Relaxed structures from a DFT study of Ge on As's site at the As core of the Lomer edge dislocation in GaAs (F-43m)

They can include metastable forms and reference structures, such as a clean host or a free molecule. Learned potentials proposed many of the starting structures, and made any amorphous part.

The defect in the dipole's cell (As279Ga280Ge, charge +1), relaxed in r2SCAN:
560
Lattice="19.9079 -20.1493 -2.0116 19.9108 20.1493 1.9971 0 0 16.0337" pbc="T T T"
Ga 19.945 -18.007 -0.011
As 22.042 -16.57 -0.014
As 18.07 -16.51 -0.013
Ga 20.452 -12.253 -0.013
Ga 24.442 -12.291 -0.014
Ga 16.555 -12.142 -0.011
Ga 12.635 -11.977 -0.007
As 26.517 -10.891 -0.012
As 18.541 -10.755 -0.012
As 22.463 -10.817 -0.013
As 10.617 -10.67 -0.005
As 14.643 -10.675 -0.011
Ga 8.621 -6.675 0
Ga 12.605 -6.675 -0.009
Ga 16.514 -6.565 -0.011
Ga 20.387 -6.48 -0.011
Ga 24.397 -6.47 -0.011
Ga 28.488 -6.381 -0.015
Ga 32.577 -6.38 -0.016
As 10.615 -5.368 -0.004
As 6.714 -5.227 -0.001
As 14.514 -5.226 -0.007
As 18.37 -5.039 -0.009
As 22.332 -5.029 -0.009
As 26.37 -4.977 -0.008
As 34.695 -4.997 -0.011
As 30.523 -4.863 0.003
Ga 9.394 -1.247 -0.005
Ga 11.828 -1.248 -0.003
Ga 5.543 -0.827 -0.003
Ga 15.681 -0.827 -0.005
Ga 1.526 -0.744 -0.001
Ga 19.7 -0.745 -0.006
Ga 23.741 -0.7 -0.007
Ga 33.209 -0.65 0.027
Ga 37.298 -0.702 -0.004
Ga 27.835 -0.628 0.001
As 19.543 -19.406 1.992
Ga 18.296 -15.098 1.991
Ga 22.263 -15.147 1.99
As 20.333 -13.675 1.99
As 24.351 -13.746 1.99
As 16.478 -13.517 1.993
Ga 18.547 -9.363 1.992
Ga 22.471 -9.371 1.991
Ga 26.514 -9.397 1.992
Ga 10.615 -9.329 1.999
Ga 14.639 -9.331 1.993
As 8.603 -8.016 2.003
As 12.629 -8.016 1.996
As 16.59 -7.933 1.994
As 20.485 -7.902 1.993
As 24.476 -7.932 1.993
As 28.517 -7.881 1.993
Ga 10.61 -4.038 1.999
Ga 6.833 -3.867 2.005
Ga 14.391 -3.866 1.995
Ga 18.171 -3.628 1.995
Ga 22.143 -3.597 1.995
Ga 26.24 -3.512 1.993
Ga 34.764 -3.519 1.99
Ga 30.627 -3.317 1.991
As 8.785 -2.523 1.996
As 12.44 -2.523 2.005
As 5.109 -2.218 2
As 16.119 -2.217 1.999
As 20.056 -2.149 1.997
As 24.065 -2.119 1.996
As 36.972 -2.131 1.989
As 28.236 -2.035 1.994
Ge 32.824 -2.032 1.99
Ga 8.186 1.901 1.997
Ga 13.039 1.9 2.003
Ga 4.053 2.092 1.999
Ga 17.175 2.09 2.001
Ga 21.194 2.141 1.999
Ga 25.135 2.202 1.997
Ga 35.922 2.197 1.989
Ga 28.798 2.683 1.992
Ga 32.259 2.671 1.991
As 10.615 3.096 2
As 6.242 3.456 1.996
As 14.988 3.452 2.004
As 19.098 3.575 2.003
As 23.072 3.635 2
As 26.773 3.935 1.995
As 34.281 3.931 1.99
As 30.532 4.281 1.993
Ga 8.605 7.712 1.999
Ga 12.63 7.712 2
Ga 16.7 7.855 2.002
Ga 20.692 7.891 2.002
Ga 24.588 8.007 1.999
Ga 28.507 8.174 1.995
As 10.617 9.234 2
As 14.626 9.255 2.001
As 18.681 9.324 2.002
As 22.601 9.392 2
As 26.5 9.474 1.998
Ga 24.625 13.584 1.999
Ga 16.75 13.666 1.992
Ga 20.752 13.669 1.999
As 18.808 15.117 1.999
As 22.769 15.108 1.997
Ga 19.944 -18.008 3.994
As 22.042 -16.571 3.994
As 18.073 -16.507 3.998
Ga 20.451 -12.254 3.995
Ga 24.442 -12.291 3.995
Ga 16.555 -12.142 3.997
Ga 12.635 -11.976 4.001
As 26.517 -10.891 3.996
As 18.54 -10.755 3.996
As 22.463 -10.817 3.995
As 10.616 -10.669 4.003
As 14.643 -10.675 3.998
Ga 8.621 -6.674 4.008
Ga 12.605 -6.675 3.999
Ga 16.514 -6.565 3.997
Ga 20.387 -6.48 3.997
Ga 24.397 -6.469 3.997
Ga 28.489 -6.38 4
Ga 32.577 -6.38 4.001
As 10.615 -5.368 4.004
As 6.714 -5.227 4.007
As 14.514 -5.226 4.001
As 18.371 -5.039 3.999
As 22.332 -5.029 3.998
As 26.37 -4.977 3.995
As 34.694 -4.996 3.993
As 30.524 -4.862 3.979
Ga 9.394 -1.247 4.003
Ga 11.828 -1.248 4.006
Ga 5.544 -0.827 4.005
Ga 15.681 -0.827 4.003
Ga 1.527 -0.744 4.004
Ga 19.7 -0.745 4.001
Ga 23.741 -0.7 3.999
Ga 33.206 -0.654 3.956
Ga 37.299 -0.701 3.981
Ga 27.836 -0.628 3.986
As 7.743 0.517 4
As 13.484 0.515 4.009
As 3.669 0.69 4.003
As 17.56 0.688 4.005
As 21.593 0.743 4.003
As 25.632 0.818 4.001
As 35.414 0.825 3.997
As 29.289 1.35 3.998
As 31.775 1.349 4.008
Ga 10.616 4.627 4.004
Ga 6.408 4.902 4.001
Ga 14.823 4.899 4.007
Ga 18.878 4.999 4.006
Ga 22.849 5.048 4.004
Ga 26.68 5.306 3.999
Ga 34.375 5.303 3.991
Ga 30.527 5.578 3.996
As 8.584 6.204 4.003
As 12.649 6.203 4.005
As 16.79 6.398 4.007
As 20.811 6.468 4.006
As 24.665 6.632 4.003
As 28.517 6.842 3.998
As 32.538 6.841 3.994
Ga 10.621 10.744 4.004
Ga 14.633 10.75 4.005
Ga 18.672 10.772 4.005
Ga 22.594 10.785 4.005
Ga 26.501 10.819 4.003
As 16.671 12.21 4.004
As 20.656 12.244 4.003
As 24.55 12.215 4.003
As 12.629 12.267 4.004
Ga 22.967 16.521 4.001
Ga 18.992 16.558 4.001
As 21.084 17.999 3.999
As 19.541 -19.406 6
Ga 18.296 -15.097 6.001
Ga 22.262 -15.148 5.999
As 20.333 -13.675 6
As 24.35 -13.747 5.998
As 16.479 -13.515 6.003
Ga 18.547 -9.362 6
Ga 22.471 -9.371 5.999
Ga 26.51 -9.401 6.002
Ga 10.615 -9.328 6.007
Ga 14.639 -9.33 6.001
As 8.603 -8.015 6.012
As 12.629 -8.015 6.004
As 16.59 -7.932 6.002
As 20.485 -7.902 6.001
As 24.475 -7.933 6
As 28.514 -7.886 6
Ga 10.609 -4.038 6.008
Ga 6.831 -3.867 6.013
Ga 14.392 -3.866 6.003
Ga 18.173 -3.629 6.003
Ga 22.146 -3.598 6.002
Ga 26.241 -3.522 5.998
Ga 34.807 -3.531 5.99
Ga 30.552 -3.38 5.991
As 8.784 -2.523 6.005
As 12.44 -2.523 6.013
As 5.106 -2.219 6.008
As 16.12 -2.217 6.007
As 20.059 -2.149 6.005
As 24.071 -2.119 6.003
As 36.974 -2.12 5.992
As 28.239 -2.026 5.997
As 32.821 -2.017 6.006
Ga 8.186 1.901 6.006
Ga 13.039 1.9 6.011
Ga 4.053 2.092 6.007
Ga 17.176 2.09 6.009
Ga 21.194 2.141 6.007
Ga 25.135 2.202 6.004
Ga 35.926 2.204 5.985
Ga 28.795 2.683 5.999
Ga 32.257 2.692 5.996
As 10.615 3.096 6.008
As 6.242 3.456 6.005
As 14.988 3.452 6.013
As 19.098 3.575 6.011
As 23.072 3.635 6.009
As 26.771 3.936 6.004
As 34.285 3.938 6
As 30.523 4.289 6.005
Ga 8.605 7.712 6.008
Ga 12.63 7.712 6.009
Ga 16.7 7.855 6.011
Ga 20.692 7.891 6.01
Ga 24.588 8.007 6.007
Ga 28.508 8.174 6.003
As 10.617 9.234 6.008
As 14.626 9.255 6.009
As 18.681 9.324 6.01
As 22.601 9.392 6.009
As 26.5 9.474 6.007
Ga 24.624 13.584 6.008
Ga 16.749 13.666 6.015
Ga 20.752 13.669 6.007
As 18.808 15.117 6.004
As 22.769 15.108 6.005
Ga 19.942 -18.009 8.006
As 22.04 -16.572 8.002
As 18.069 -16.511 8.004
Ga 20.452 -12.253 8.003
Ga 24.44 -12.293 8.003
Ga 16.555 -12.14 8.006
Ga 12.635 -11.973 8.009
As 26.515 -10.894 8.005
As 18.541 -10.753 8.005
As 22.463 -10.817 8.003
As 10.616 -10.668 8.012
As 14.643 -10.673 8.006
Ga 8.62 -6.674 8.017
Ga 12.605 -6.675 8.008
Ga 16.514 -6.565 8.006
Ga 20.387 -6.48 8.006
Ga 24.395 -6.472 8.005
Ga 28.479 -6.388 8.004
Ga 32.579 -6.391 8.005
As 10.615 -5.368 8.012
As 6.713 -5.227 8.016
As 14.514 -5.226 8.009
As 18.371 -5.039 8.008
As 22.332 -5.029 8.007
As 26.369 -4.978 8.004
As 34.685 -4.983 8.002
As 30.527 -4.865 8.004
Ga 9.393 -1.247 8.011
Ga 11.827 -1.248 8.014
Ga 5.542 -0.828 8.013
Ga 15.681 -0.828 8.011
Ga 1.525 -0.746 8.013
Ga 19.701 -0.746 8.01
Ga 23.742 -0.702 8.007
Ga 37.304 -0.705 7.996
Ga 27.836 -0.628 8.001
Ga 33.22 -0.632 8.004
As 7.742 0.517 8.008
As 13.485 0.514 8.017
As 3.666 0.689 8.011
As 17.561 0.688 8.013
As 21.595 0.743 8.011
As 25.633 0.817 8.009
As 35.42 0.822 7.997
As 29.286 1.348 8.005
As 31.773 1.349 8.002
Ga 10.616 4.626 8.013
Ga 6.407 4.902 8.01
Ga 14.823 4.898 8.015
Ga 18.878 4.998 8.014
Ga 22.849 5.048 8.013
Ga 26.679 5.307 8.008
Ga 34.375 5.307 8.001
Ga 30.525 5.584 8.008
As 8.583 6.203 8.011
As 12.649 6.202 8.013
As 16.79 6.397 8.016
As 20.811 6.467 8.015
As 24.664 6.632 8.012
As 28.514 6.845 8.009
As 32.537 6.843 8.003
Ga 10.619 10.739 8.014
Ga 14.635 10.745 8.015
Ga 18.676 10.767 8.017
Ga 22.594 10.785 8.013
Ga 26.501 10.82 8.01
As 16.674 12.203 8.017
As 20.657 12.243 8.011
As 24.55 12.216 8.011
As 12.628 12.261 8.012
Ga 18.99 16.55 8.006
Ga 22.963 16.52 8.009
As 21.078 17.999 8.006
As 19.541 -19.406 10.011
Ga 18.295 -15.097 10.008
Ga 22.261 -15.149 10.007
As 20.333 -13.675 10.006
As 24.35 -13.748 10.006
As 16.479 -13.515 10.009
Ga 18.547 -9.362 10.009
Ga 22.47 -9.372 10.008
Ga 26.51 -9.402 10.009
Ga 10.615 -9.328 10.016
Ga 14.639 -9.33 10.01
As 8.603 -8.015 10.021
As 12.629 -8.015 10.013
As 16.59 -7.932 10.011
As 20.485 -7.902 10.01
As 24.475 -7.933 10.009
As 28.515 -7.885 10.009
Ga 10.609 -4.038 10.016
Ga 6.83 -3.867 10.022
Ga 14.392 -3.866 10.012
Ga 18.173 -3.629 10.012
Ga 22.146 -3.599 10.012
Ga 26.238 -3.525 10.01
Ga 34.816 -3.531 10.008
Ga 30.535 -3.375 10.009
As 8.783 -2.523 10.013
As 12.44 -2.523 10.021
As 5.105 -2.219 10.017
As 16.12 -2.217 10.016
As 20.059 -2.149 10.014
As 24.071 -2.119 10.013
As 36.977 -2.119 10.006
As 28.234 -2.025 10.011
As 32.821 -2.026 10.008
Ga 8.184 1.9 10.014
Ga 13.039 1.899 10.02
Ga 4.051 2.091 10.016
Ga 17.176 2.089 10.017
Ga 21.195 2.14 10.015
Ga 25.137 2.201 10.014
Ga 35.918 2.2 10.004
Ga 28.796 2.682 10.01
Ga 32.259 2.682 10.008
As 10.615 3.095 10.017
As 6.24 3.455 10.013
As 14.989 3.451 10.021
As 19.099 3.574 10.019
As 23.074 3.633 10.017
As 26.772 3.936 10.012
As 34.282 3.937 10.006
As 30.527 4.283 10.009
Ga 8.604 7.71 10.017
Ga 12.63 7.708 10.018
Ga 16.701 7.852 10.02
Ga 20.693 7.889 10.02
Ga 24.587 8.008 10.016
Ga 28.505 8.178 10.011
As 10.617 9.231 10.017
As 14.626 9.251 10.018
As 18.682 9.321 10.021
As 22.601 9.392 10.017
As 26.498 9.477 10.015
Ga 24.624 13.584 10.016
Ga 16.75 13.671 10.016
Ga 20.753 13.667 10.015
As 18.808 15.118 10.013
As 22.768 15.108 10.013
Ga 19.944 -18.008 12.017
As 22.041 -16.571 12.011
As 18.072 -16.507 12.011
Ga 20.451 -12.254 12.012
Ga 24.44 -12.293 12.011
Ga 16.554 -12.142 12.015
Ga 12.635 -11.976 12.018
As 26.515 -10.894 12.012
As 18.54 -10.755 12.013
As 22.462 -10.818 12.012
As 10.616 -10.67 12.02
As 14.643 -10.675 12.014
Ga 8.62 -6.674 12.025
Ga 12.605 -6.675 12.016
Ga 16.514 -6.564 12.014
Ga 20.387 -6.48 12.015
Ga 24.395 -6.472 12.014
Ga 28.479 -6.388 12.014
Ga 32.579 -6.391 12.013
As 10.615 -5.368 12.021
As 6.713 -5.227 12.024
As 14.514 -5.226 12.018
As 18.371 -5.039 12.017
As 22.332 -5.029 12.016
As 26.369 -4.978 12.016
As 34.685 -4.983 12.015
As 30.527 -4.865 12.015
Ga 9.393 -1.247 12.02
Ga 11.827 -1.248 12.022
Ga 5.542 -0.828 12.022
Ga 15.681 -0.828 12.02
Ga 1.525 -0.746 12.024
Ga 19.701 -0.746 12.019
Ga 23.742 -0.702 12.018
Ga 37.305 -0.705 12.015
Ga 27.836 -0.628 12.021
Ga 33.22 -0.633 12.011
As 7.742 0.517 12.017
As 13.485 0.514 12.026
As 3.666 0.689 12.02
As 17.561 0.688 12.022
As 21.595 0.743 12.02
As 25.633 0.817 12.019
As 35.42 0.822 12.011
As 29.286 1.348 12.015
As 31.774 1.349 12.014
Ga 10.615 4.625 12.021
Ga 6.407 4.901 12.018
Ga 14.823 4.897 12.024
Ga 18.878 4.997 12.023
Ga 22.85 5.047 12.021
Ga 26.68 5.306 12.016
Ga 34.375 5.307 12.01
Ga 30.525 5.585 12.01
As 8.583 6.202 12.02
As 12.649 6.2 12.022
As 16.79 6.396 12.024
As 20.813 6.465 12.023
As 24.664 6.632 12.02
As 28.514 6.845 12.014
As 32.537 6.843 12.01
Ga 10.619 10.737 12.021
Ga 14.635 10.744 12.022
Ga 18.674 10.771 12.022
Ga 22.594 10.785 12.022
Ga 26.501 10.82 12.021
As 16.67 12.21 12.021
As 20.656 12.244 12.02
As 24.55 12.216 12.02
As 12.629 12.261 12.021
Ga 18.992 16.548 12.018
Ga 22.963 16.52 12.018
As 21.078 17.999 12.016
As 19.542 -19.406 14.02
Ga 18.296 -15.098 14.018
Ga 22.263 -15.148 14.016
As 20.333 -13.675 14.016
As 24.351 -13.746 14.015
As 16.478 -13.517 14.019
Ga 18.547 -9.363 14.017
Ga 22.47 -9.372 14.016
Ga 26.51 -9.401 14.016
Ga 10.615 -9.329 14.024
Ga 14.639 -9.331 14.018
As 8.603 -8.016 14.029
As 12.629 -8.016 14.021
As 16.59 -7.933 14.019
As 20.484 -7.903 14.018
As 24.475 -7.933 14.018
As 28.514 -7.886 14.018
Ga 10.609 -4.038 14.025
Ga 6.831 -3.866 14.03
Ga 14.392 -3.866 14.02
Ga 18.173 -3.629 14.021
Ga 22.146 -3.599 14.021
Ga 26.241 -3.522 14.022
Ga 34.805 -3.53 14.026
Ga 30.553 -3.379 14.027
As 8.784 -2.523 14.021
As 12.44 -2.523 14.03
As 5.106 -2.218 14.026
As 16.12 -2.217 14.025
As 20.059 -2.149 14.023
As 24.071 -2.119 14.022
As 36.973 -2.12 14.02
As 28.239 -2.027 14.024
As 32.821 -2.014 14.013
Ga 8.185 1.901 14.022
Ga 13.039 1.899 14.028
Ga 4.052 2.092 14.025
Ga 17.176 2.09 14.026
Ga 21.194 2.141 14.024
Ga 25.135 2.202 14.025
Ga 35.925 2.204 14.021
Ga 28.795 2.683 14.021
Ga 32.257 2.694 14.018
As 10.615 3.095 14.025
As 6.241 3.456 14.021
As 14.988 3.451 14.03
As 19.098 3.574 14.028
As 23.073 3.634 14.026
As 26.771 3.936 14.02
As 34.285 3.939 14.012
As 30.522 4.29 14.012
Ga 8.604 7.71 14.024
Ga 12.63 7.709 14.025
Ga 16.701 7.852 14.027
Ga 20.694 7.889 14.026
Ga 24.588 8.007 14.024
Ga 28.508 8.174 14.021
As 10.617 9.231 14.025
As 14.626 9.251 14.025
As 18.682 9.321 14.025
As 22.602 9.392 14.025
As 26.5 9.474 14.024
Ga 24.624 13.584 14.025
Ga 16.75 13.671 14.025
Ga 20.752 13.668 14.025
As 18.808 15.118 14.024
As 22.768 15.109 14.023
As 7.743 0.517 16.025
As 13.485 0.515 16.034
As 3.668 0.69 16.028
As 17.56 0.688 16.031
As 21.594 0.743 16.028
As 25.632 0.818 16.027
As 35.415 0.827 16.012
As 29.29 1.348 16.021
As 31.775 1.351 16.006
Ga 10.616 4.627 16.029
Ga 6.408 4.902 16.027
Ga 14.823 4.899 16.032
Ga 18.878 4.999 16.031
Ga 22.849 5.048 16.03
Ga 26.68 5.306 16.025
Ga 34.375 5.303 16.021
Ga 30.528 5.578 16.023
As 8.584 6.203 16.029
As 12.649 6.202 16.031
As 16.79 6.397 16.033
As 20.811 6.468 16.031
As 24.665 6.632 16.028
As 28.517 6.842 16.024
As 32.538 6.841 16.019
Ga 10.619 10.739 16.028
Ga 14.634 10.745 16.028
Ga 18.676 10.767 16.027
Ga 22.594 10.785 16.03
Ga 26.502 10.819 16.028
As 16.674 12.203 16.024
As 20.657 12.243 16.029
As 24.551 12.215 16.028
As 12.628 12.261 16.03
Ga 22.963 16.52 16.028
Ga 18.989 16.55 16.03
As 21.078 17.999 16.026
